[DFT (PBEsol)] ordered Sn0.5Ge0.5 in C2/m, pressure: 2 GPa (remark: without LO-TO splitting): highest zone-center phonon frequency = 273 cm-1
[DFT (PBEsol)] Rh2IrMg6 in P-3m1: lowest optical phonon at the zone centre (negative if imaginary) = 73.42 cm⁻¹, resistivity from phonons at 300 K (in the basal plane) = 9.035 μΩ cm, resistivity from phonons at 300 K (along c) = 14.74 μΩ cm, electron-phonon coupling constant λ = 0.202, electrons' mean free path at 300 K = 15.32 nm
[r2SCAN+SOC] BaZnSnSi2 in I-4m2, on the lattice of BaZnAlSi2: density of states within about 0.2 eV of the Fermi level = 0.471 states/eV per atom
[GAM] MgZnSe2 in R3m: elastic constant C13 = 24.47 GPa, elastic constant C33 = 84.61 GPa, elastic constant C44 = 16.01 GPa, Poisson's ratio (Hill average) = 0.301, longitudinal speed of sound in a polycrystal = 4.248 km/s, transverse speed of sound in a polycrystal = 2.268 km/s
[hybrid DFT (HSE06)] Ag2SiSe3 in P21/c, -1.2% [010] uniaxial strain: lowest optical phonon at the zone centre (negative if imaginary) = 22.08 cm⁻¹
[DFT (PBEsol)] LaCaSe2 in R-3m (remark: without LO-TO splitting): highest zone-center phonon frequency = 200 cm-1
[BLYP+D3(BJ)] ordered ZnS0.8Te0.2 in I-4 (remark: doubtful: it includes the strain energy of another functional's geometry): formation energy = -0.91 eV/atom
[DFT (PBEsol)] VTa4NbC6 in P3m1: elastic constant C33 = 565.8 GPa, elastic constant C44 = 260.3 GPa, Poisson's ratio (Hill average) = 0.228, longitudinal speed of sound in a polycrystal = 7.166 km/s, transverse speed of sound in a polycrystal = 4.254 km/s, elastic Debye temperature = 638.3 K
[hybrid DFT (HSE06)] ScAlN2 in P4/mmm, at 3 GPa: calculated band gap = 1.79 eV
[DFT-LDA] Tl3K2CsI6 in Cm: hole mass (harmonic mean over directions) = 1.406 m_e, energy of mixing from KTlI2 and CsTlI2 in the R3m structure = 3.328 meV/atom
[PBEsol+D3] ordered Ba0.75Ca0.25O in Cmmm: volume = 18.8 Å³/atom
[mBJ] HfY2MgO6 in R-3: hole mass (harmonic mean over directions) = 1.540 m_e
[GFN1-xTB (tight binding)] ordered Sn0.1Si0.3Ge0.6 in Cm, under +1.12% shear between [010] and [100] (remark: without LO-TO splitting): highest zone-center phonon frequency = 348 cm-1
[r2SCAN+SOC] InRu3Sc2 in Cmmm: volume = 16.3 Å³/atom
[PET-OMat-S (machine-learned potential)] ordered BePbP1.5Sb0.5 in C2: shear modulus (Hill average) = 32.32 GPa, Young's modulus (Hill average) = 81.72 GPa, Poisson's ratio (Hill average) = 0.264, longitudinal speed of sound in a polycrystal = 4.163 km/s, transverse speed of sound in a polycrystal = 2.357 km/s, elastic Debye temperature = 274.1 K
[r2SCAN+rVV10] ordered SnW0.5Mo0.5Te4 in P3m1: calculated band gap = 0.00 eV
[MACE-MPA-0+D3(BJ) (machine-learned potential)] CaSrSb in I4/mmm, pressure: 8 GPa (remark: without LO-TO splitting): highest zone-center phonon frequency = 257 cm-1
[PET-OMAD-S (machine-learned potential)] Pt2Mo-type Ni2V in Immm, (001) plane strained biaxially by -2.4% (remark: without LO-TO splitting): highest zone-center phonon frequency = 298 cm-1
[optB88-vdW] NaK5O2Po in P4/mmm: formation energy = -1.18 eV/atom
[DFT (PBEsol)] Ba4SbTe2I in I4/mmm: elastic constant C13 = 7.75 GPa, elastic constant C33 = 63.05 GPa, elastic constant C44 = 9.39 GPa, Poisson's ratio (Hill average) = 0.266, longitudinal speed of sound in a polycrystal = 3.104 km/s, transverse speed of sound in a polycrystal = 1.753 km/s
[DFT (PBEsol)] ordered ZnS0.5Se0.25Te0.25 in I-42m (remark: doubtful): mean electronic relative permittivity = 7.261, mean lattice thermal conductivity at 300 K = 12.84 W/(m K), lattice thermal conductivity across the c axis at 300 K = 13.51 W/(m K), lattice thermal conductivity along the c axis at 300 K = 11.50 W/(m K), mean lattice thermal conductivity at 300 K with a single isotope of each element = 13.36 W/(m K), long-wavelength refractive index (mean over directions) = 2.695
[DFT (PBEsol)] cadmium orthogermanate in I-42m: elastic constant C13 = 63.28 GPa, elastic constant C33 = 63.02 GPa, elastic constant C44 = 21.35 GPa, Poisson's ratio (Hill average) = 0.389, longitudinal speed of sound in a polycrystal = 4.144 km/s, transverse speed of sound in a polycrystal = 1.764 km/s
[LAK] Ir2TaMg in Fm-3m: density of states within about 0.2 eV of the Fermi level = 0.901 states/eV per atom, mean Fermi velocity = 3.272 10⁵ m/s
[r2SCAN+rVV10] Zn3Rh2IrZr3 in P-62m: formation energy = -0.66 eV/atom